Simulation summary

wurtzite CdSe, 180° domain wall, (11-20) wall plane, the armchair inversion boundary by r2SCAN (remark: not checked against measurements) -> domain-wall energy 109.7 mJ/m², domain-wall motion barrier per unit wall area 91.5 mJ/m², polarization change across the domain wall 96.8 μC/cm2